1. gas-phase reaction Al(N(CH3)2)2I → Al(N(CH3)2)I + N(CH3)2: a collision-limit estimate on ωB97M-V//PBE0-D3(BJ) with Lindemann falloff (remark: not checked against measurements) log k upper limit (base 10, k in s⁻¹) at 300 °C and 100 Pa N2 -14.7
2. gas-phase reaction Ru(C6H6)(tmm) → Ru(tmm) + C6H6, tmm: trimethylenemethane: a collision-limit estimate on PBE0-D3(BJ) with Lindemann falloff (remark: not checked against measurements) log k upper limit (base 10, k in s⁻¹) at 300 °C and 100 Pa N2 -7.0